With r2SCAN, we obtain for Mg2Ru5Sb3 [#166] a density ρ of 9.78 g cm⁻³, an energy above the convex hull of competing phases of 53 meV atom⁻¹, a crystal binding energy relative to isolated atoms of 4.46 eV atom⁻¹ and a DOS(E_F) of 0.22 per eV per atom.
Calculations on CsF5NiPd [#74] with r2SCAN+U fit to orders yield a magnon bandwidth W from a fit to the energies of magnetic configurations of 11 meV, a Weiss temperature θ from a fit to spin-configuration energies of -18 K, a magnon velocity from energy mapping of 4.4 km/s and a mean-field Néel temperature T_N from energy mapping of 33 K.
With Slack's formula on r2SCAN's elastic constants, we obtain for NpF5 [I4/m] a κ_L (Slack, 300 K) of 0.8 W/(m K).
Calculations on Ca2MgAu3P3 [P63/mmc] with r2SCAN yield a heat of formation of -0.8 eV atom⁻¹.
With PBE, we obtain for AsCrTe [#198] a volume per atom of 22 Å^3/atom.
With r2SCANh, we obtain for CsO2Tl [#166] a computed minimum direct energy gap of 2.25 eV, a density ρ of 8.48 g cm⁻³ and an energy above the convex hull of competing phases of 34 meV atom⁻¹.
Calculations on AuSe4TaTl2 [#5] with HSE06 yield a computed minimum direct energy gap of 2.20 eV.
Calculations on B4CrNb [#65] with r2SCAN yield a magnetic moment of 0.0 μB per atom.
Calculations on AuC4Cs3 [#166] with HSE06 yield a heat of formation of 0.2 eV atom⁻¹.
Calculations on Ni2O6U [#149] with r2SCAN yield a maximum local moment m_max of 1.39 μB, a magnetization of 0.24 T and a ferromagnetic stabilization energy relative to the lowest competing magnetic order of 19 meV per magnetic atom.
With r2SCAN, we obtain for CsMnO4 [I41/amd] (no spin) a computed minimum direct energy gap of 2.35 eV.
With DD-r2SCANH with spin-orbit coupling, we obtain for S4Sc2Zn thiospinel a bandgap difference (lowest direct − fundamental, DD-r2SCANH) of 0.00 eV.